DFT results

r2SCAN run on InVF6 (Fm-3m) finished: volumetric mass density = 3.612 g/cm3, mean nearest-neighbour (NN) spacing = 1.953 Å, unit-cell parameter a = 8.013 Å, avg. NN distance at the In site (6 neighbors) = 2.070 Å